| compound | case | method | remark | result |
|---|---|---|---|---|
| Na + Sb system (two neutral atoms in free space) | lowest electronic state found, interaction energy divided by the bare nuclear Coulomb repulsion | scalar-relativistic r²SCAN | not checked against measurements | screening function at an interatomic distance of 0.2 Å 0.249; screening function at an interatomic distance of 0.25 Å 0.192; screening function at an interatomic distance of 0.3 Å 0.153; screening function at an interatomic distance of 0.35 Å 0.124; screening function at an interatomic distance of 0.4 Å 0.101; screening function at an interatomic distance of 0.45 Å 0.0820 |
| Mo + La system (two neutral atoms in free space) | lowest electronic state found, interaction energy divided by the bare nuclear Coulomb repulsion | scalar-relativistic r²SCAN | not checked against measurements; r2SCAN's free La atom has a configuration that isn't the lowest in CCSD(T) | screening function at an interatomic distance of 1.1 Å 0.00519; screening function at an interatomic distance of 1.2 Å 0.00359; screening function at an interatomic distance of 1.3 Å 0.00244; screening function at an interatomic distance of 1.4 Å 0.00159; screening function at an interatomic distance of 1.5 Å 0.000998; screening function at an interatomic distance of 1.6 Å 0.000582 |
| H + Sn system (two neutral atoms in free space) | lowest electronic state found, interaction energy divided by the bare nuclear Coulomb repulsion | scalar-relativistic r²SCAN | not checked against measurements | screening function at an interatomic distance of 1.2 Å 0.00288; screening function at an interatomic distance of 1.3 Å -0.000272; screening function at an interatomic distance of 1.4 Å -0.00261 |
| an isolated pair of neutral He and O atoms | lowest electronic state found, the interaction energy over the bare nuclei's repulsion | scalar-relativistic r²SCAN | not checked against measurements | screening function at an interatomic distance of 0.6 Å 0.0455; screening function at an interatomic distance of 0.7 Å 0.0271; screening function at an interatomic distance of 0.8 Å 0.0179; screening function at an interatomic distance of 0.9 Å 0.0138; screening function at an interatomic distance of 1 Å 0.0124; screening function at an interatomic distance of 1.1 Å 0.0125 |
| C + Te system (two neutral atoms in free space) | lowest electronic state found, interaction energy divided by the bare nuclear Coulomb repulsion | scalar-relativistic r²SCAN | not checked against measurements | screening function at an interatomic distance of 1.6 Å -0.000917; screening function at an interatomic distance of 1.8 Å -0.00185 |
| an isolated pair of neutral Mg and Se atoms | lowest electronic state found, the interaction energy over the bare nuclei's repulsion | scalar-relativistic r²SCAN | not checked against measurements | screening function at an interatomic distance of 1.8 Å 0.000110; screening function at an interatomic distance of 2 Å -0.000525; screening function at an interatomic distance of 2.2 Å -0.000783 |
| Li + Tc system (two neutral atoms in free space) | lowest electronic state found, interaction energy divided by the bare nuclear Coulomb repulsion | scalar-relativistic r²SCAN | not checked against measurements; r2SCAN's free Tc atom has a configuration that isn't the lowest in CCSD(T) | screening function at an interatomic distance of 2 Å -0.000420; screening function at an interatomic distance of 2.2 Å -0.00108 |
| an isolated pair of neutral Si and Zn atoms | lowest electronic state found, the interaction energy over the bare nuclei's repulsion | scalar-relativistic r²SCAN | not checked against measurements | screening function at an interatomic distance of 0.2 Å 0.265; screening function at an interatomic distance of 0.25 Å 0.208; screening function at an interatomic distance of 0.3 Å 0.163; screening function at an interatomic distance of 0.35 Å 0.129; screening function at an interatomic distance of 0.4 Å 0.102; screening function at an interatomic distance of 0.45 Å 0.0824 |
| Pd + Os system (two neutral atoms in free space) | lowest electronic state found, interaction energy divided by the bare nuclear Coulomb repulsion | scalar-relativistic r²SCAN | not checked against measurements; lacks spin-orbit coupling, which matters here | screening function at an interatomic distance of 1.8 Å 7.99e-05; screening function at an interatomic distance of 2 Å -5.84e-05; screening function at an interatomic distance of 2.2 Å -0.000116 |
| Cr + Zn system (two neutral atoms in free space) | lowest electronic state found, interaction energy divided by the bare nuclear Coulomb repulsion | scalar-relativistic r²SCAN | not checked against measurements | screening function at an interatomic distance of 1.2 Å 0.00430; screening function at an interatomic distance of 1.3 Å 0.00310; screening function at an interatomic distance of 1.4 Å 0.00223; screening function at an interatomic distance of 1.5 Å 0.00159; screening function at an interatomic distance of 1.6 Å 0.00113; screening function at an interatomic distance of 1.8 Å 0.000529 |
| Ba + Ta system (two neutral atoms in free space) | lowest electronic state found, interaction energy divided by the bare nuclear Coulomb repulsion | scalar-relativistic r²SCAN | not checked against measurements; lacks spin-orbit coupling, which matters here | screening function at an interatomic distance of 1.2 Å 0.00271; screening function at an interatomic distance of 1.3 Å 0.00195; screening function at an interatomic distance of 1.4 Å 0.00138; screening function at an interatomic distance of 1.5 Å 0.000976; screening function at an interatomic distance of 1.6 Å 0.000678; screening function at an interatomic distance of 1.8 Å 0.000300 |
| an isolated pair of neutral Fe and Re atoms | lowest electronic state found, the interaction energy over the bare nuclei's repulsion | scalar-relativistic r²SCAN | not checked against measurements | screening function at an interatomic distance of 0.7 Å 0.0174; screening function at an interatomic distance of 0.8 Å 0.0110; screening function at an interatomic distance of 0.9 Å 0.00707 |
| Li + Os system (two neutral atoms in free space) | lowest electronic state found, interaction energy divided by the bare nuclear Coulomb repulsion | scalar-relativistic r²SCAN | not checked against measurements; lacks spin-orbit coupling, which matters here | screening function at an interatomic distance of 1.3 Å 0.00274; screening function at an interatomic distance of 1.4 Å 0.00178; screening function at an interatomic distance of 1.5 Å 0.00106; screening function at an interatomic distance of 1.6 Å 0.000482; screening function at an interatomic distance of 1.8 Å -0.000397; screening function at an interatomic distance of 2 Å -0.000968 |
| In + Os system (two neutral atoms in free space) | lowest electronic state found, interaction energy divided by the bare nuclear Coulomb repulsion | scalar-relativistic r²SCAN | not checked against measurements | screening function at an interatomic distance of 0.4 Å 0.0613; screening function at an interatomic distance of 0.45 Å 0.0477; screening function at an interatomic distance of 0.5 Å 0.0378; screening function at an interatomic distance of 0.6 Å 0.0248; screening function at an interatomic distance of 0.7 Å 0.0166; screening function at an interatomic distance of 0.8 Å 0.0111 |
| an isolated pair of neutral Nb and Mo atoms | lowest electronic state found, the interaction energy over the bare nuclei's repulsion | scalar-relativistic r²SCAN | not checked against measurements | screening function at an interatomic distance of 0.3 Å 0.125; screening function at an interatomic distance of 0.35 Å 0.0990; screening function at an interatomic distance of 0.4 Å 0.0805; screening function at an interatomic distance of 0.45 Å 0.0636; screening function at an interatomic distance of 0.5 Å 0.0507; screening function at an interatomic distance of 0.6 Å 0.0340 |
| Ca + Ag system (two neutral atoms in free space) | lowest electronic state found, interaction energy divided by the bare nuclear Coulomb repulsion | scalar-relativistic r²SCAN | not checked against measurements | screening function at an interatomic distance of 0.25 Å 0.180; screening function at an interatomic distance of 0.3 Å 0.144; screening function at an interatomic distance of 0.35 Å 0.113; screening function at an interatomic distance of 0.4 Å 0.0905; screening function at an interatomic distance of 0.45 Å 0.0736; screening function at an interatomic distance of 0.5 Å 0.0607 |